Computed values

Crystal; Space group; Theory; Result
Sr2La3Si7; No. 189; DFT-r2SCAN; "Si–Si nearest-neighbor distance 2.44 Å; distance between the nearest lanthanum and silicon atoms 3.08 Å; distance between the nearest strontium and silicon atoms 3.40 Å"
Li5CrBr2Cl6; No. 65; r2SCAN+U; "distance between the nearest chromium and chlorine atoms 2.38 Å; distance between the nearest lithium and chlorine atoms 2.49 Å; distance between the nearest chromium and bromine atoms 2.51 Å"
Ru3PtAl4; No. 47; DFT-r2SCAN; "distance between the nearest ruthenium and aluminum atoms 2.54 Å; distance between the nearest platinum and aluminum atoms 2.59 Å"
Ca2Rh2GeSi; P4mm; DFT-r2SCAN; "distance between the nearest rhodium and silicon atoms 2.40 Å; distance between the nearest rhodium and germanium atoms 2.52 Å; distance between the nearest calcium and rhodium atoms 3.04 Å; distance between the nearest calcium and germanium atoms 3.06 Å"
La3AuAl3Ge2; No. 189; DFT-r2SCAN; "distance between the nearest gold and aluminum atoms 2.76 Å; distance between the nearest aluminum and germanium atoms 2.95 Å; distance between the nearest lanthanum and gold atoms 3.06 Å"
Cs4AuICl2; No. 139; r2SCAN+rVV10; "distance between the nearest cesium and gold atoms 3.46 Å; distance between the nearest cesium and chlorine atoms 3.59 Å; distance between the nearest cesium and iodine atoms 3.61 Å"
Ba3InIr2O9; P63/mmc; DFT-r2SCAN; "distance between the nearest iridium and oxygen atoms 1.97 Å; distance between the nearest indium and oxygen atoms 2.13 Å; distance between the nearest barium and oxygen atoms 2.91 Å"
Sc3FeIn3Ge2; No. 189; DFT-r2SCAN; "distance between the nearest iron and indium atoms 2.67 Å; distance between the nearest indium and germanium atoms 2.73 Å; distance between the nearest scandium and iron atoms 2.86 Å"
AcTaON2; No. 1; DFT-r2SCAN; "distance between the nearest tantalum and nitrogen atoms 1.89 Å; distance between the nearest tantalum and oxygen atoms 2.08 Å; distance between the nearest actinium and oxygen atoms 2.55 Å; distance between the nearest actinium and nitrogen atoms 2.63 Å"
Rb3K2AgI6; No. 12; r2SCAN+rVV10; "distance between the nearest silver and iodine atoms 3.16 Å; distance between the nearest potassium and iodine atoms 3.46 Å; distance between the nearest rubidium and iodine atoms 3.56 Å"
InNbF6; R-3m; DFT-r2SCAN; "distance between the nearest niobium and fluorine atoms 1.90 Å; distance between the nearest indium and fluorine atoms 3.15 Å"
YMg2Ir; No. 63; DFT-r2SCAN; "distance between the nearest magnesium and iridium atoms 2.74 Å; distance between the nearest yttrium and iridium atoms 2.88 Å"
C26H20N2O2S4; No. 2; r2SCAN+rVV10; "distance between the nearest carbon and hydrogen atoms 1.08 Å; distance between the nearest carbon and oxygen atoms 1.22 Å; C–C nearest-neighbor distance 1.35 Å; distance between the nearest carbon and nitrogen atoms 1.36 Å; distance between the nearest carbon and sulfur atoms 1.64 Å"
NaAgF5; C2/c; DFT-r2SCAN; "distance between the nearest silver and fluorine atoms 1.90 Å; distance between the nearest sodium and fluorine atoms 2.22 Å"
La3FeCu; C2/m; DFT-r2SCAN; "Fe–Fe nearest-neighbor distance 2.39 Å; Cu–Cu nearest-neighbor distance 2.69 Å; distance between the nearest lanthanum and copper atoms 2.93 Å; distance between the nearest lanthanum and iron atoms 2.95 Å"
Rb2Na(O2)4; C2/m; DFT-r2SCAN; "O–O nearest-neighbor distance 1.28 Å; distance between the nearest sodium and oxygen atoms 2.39 Å; distance between the nearest rubidium and oxygen atoms 2.92 Å"
Fe2Rh4Ir3; No. 12; DFT-r2SCAN; "distance between the nearest rhodium and iridium atoms 2.64 Å; distance between the nearest iron and iridium atoms 2.65 Å; Rh–Rh nearest-neighbor distance 2.66 Å"
Ba4Ti11O26; No. 1; DFT-r2SCAN; "distance between the nearest titanium and oxygen atoms 1.69 Å; distance between the nearest barium and oxygen atoms 2.62 Å"
Y8GeSe3S4; R-3m; DFT-r2SCAN; "distance between the nearest yttrium and sulfur atoms 2.75 Å; distance between the nearest yttrium and germanium atoms 2.81 Å; distance between the nearest yttrium and selenium atoms 2.90 Å"
Ga2GeS4; No. 66; DFT-r2SCAN; "distance between the nearest gallium and sulfur atoms 2.27 Å; distance between the nearest germanium and sulfur atoms 2.92 Å"
La3NiAl3Ge2; No. 189; DFT-r2SCAN; "distance between the nearest nickel and aluminum atoms 2.70 Å; distance between the nearest lanthanum and nickel atoms 2.92 Å; distance between the nearest aluminum and germanium atoms 2.94 Å"
RbTcH2Cl8; No. 2; r2SCAN+rVV10; "distance between the nearest hydrogen and chlorine atoms 1.30 Å; distance between the nearest technetium and chlorine atoms 2.31 Å; distance between the nearest rubidium and chlorine atoms 3.27 Å"
RbVOF4; No. 14; DFT-r2SCAN; "distance between the nearest vanadium and oxygen atoms 1.57 Å; distance between the nearest vanadium and fluorine atoms 1.80 Å; distance between the nearest rubidium and fluorine atoms 2.82 Å"
HfTi3Ta; No. 2; DFT-r2SCAN; "Ta–Ta nearest-neighbor distance 2.71 Å; Ti–Ti nearest-neighbor distance 2.74 Å; distance between the nearest hafnium and titanium atoms 2.89 Å"
TlZnInCl4; P21/m; r2SCAN+rVV10; "distance between the nearest zinc and chlorine atoms 2.24 Å; distance between the nearest indium and chlorine atoms 3.12 Å; distance between the nearest thallium and chlorine atoms 3.13 Å"
FeNi9Ga2; No. 123; DFT-r2SCAN; "distance between the nearest iron and nickel atoms 2.47 Å; Ni–Ni nearest-neighbor distance 2.47 Å; distance between the nearest nickel and gallium atoms 2.50 Å"
Sr2Rh2Br; P63/mmc; r2SCAN+rVV10; "Rh–Rh nearest-neighbor distance 2.47 Å; distance between the nearest strontium and rhodium atoms 3.17 Å; distance between the nearest strontium and bromine atoms 3.36 Å"
Cu4Au3Ga2; No. 12; DFT-r2SCAN; "distance between the nearest copper and gallium atoms 2.50 Å; distance between the nearest gold and gallium atoms 2.61 Å; distance between the nearest copper and gold atoms 2.66 Å"
Ca2OsH6; Fm-3m; DFT-r2SCAN; "distance between the nearest osmium and hydrogen atoms 1.71 Å; distance between the nearest calcium and hydrogen atoms 2.55 Å"
V3W2Mo3; No. 71; DFT-r2SCAN; "distance between the nearest vanadium and molybdenum atoms 2.65 Å; distance between the nearest tungsten and molybdenum atoms 2.66 Å"
Y5Au; C2/m; DFT-r2SCAN; "distance between the nearest yttrium and gold atoms 3.00 Å; Y–Y nearest-neighbor distance 3.39 Å"
BaMg3Al2; No. 12; DFT-r2SCAN; "Al–Al nearest-neighbor distance 2.58 Å; distance between the nearest magnesium and aluminum atoms 2.83 Å; distance between the nearest barium and aluminum atoms 3.59 Å"